lead zinc tin telluride (Pb₂ZnSnTe₄) [P4/mmm], pressurized to 1 GPa
functional: hybrid DFT (HSE06)
computed E_gap: 0.00 eV

Pd₃SeS₃Te₂ [P3m1]
functional: rev-vdW-DF2
computed E_gap: 0.00 eV

SrAg₂Sn₃ intermetallic [P6/mmm], lattice parameters set to SrAg₂Al₃ values
functional: hybrid DFT (HSE06)
computed E_gap: 0.00 eV

C₃H₂₀N₄Se₁₀ [Fmm2], lattice parameters set to C₃H₂₀N₄S₁₀ values
functional: B1WC
computed E_gap: 2.02 eV

Co₃Cu₂ intermetallic [R3̄m]
functional: hybrid DFT (HSE06)
computed E_gap: 0.00 eV

Rh4CoAl5 [P4/mmm]
functional: DFT (LDA)
computed E_gap: 0.00 eV

CSe₂ [P4₂/mnm]
functional: MGGAC
computed E_gap: 2.79 eV

tin rhodium fluoride (SnRhF₆) [R3̄]
functional: DFT (LDA)
computed E_gap: 0.00 eV

dysprosium rhenium platinum silicide (Dy₂RePt₃Si₄) [P4̄m2]
functional: DFT (r2SCAN)
computed E_gap: 0.00 eV

YPtAu₄ intermetallic [F4̄3m]
functional: rSCAN
computed E_gap: 0.00 eV

manganese germanide (Mn₅Ge) [R32]
functional: hybrid DFT (HSE06)
remark: not the ground state
computed E_gap: 0.00 eV

Na3Tl3Ga2N6 [P-6]
functional: DFT (r2SCAN)
computed E_gap: 0.00 eV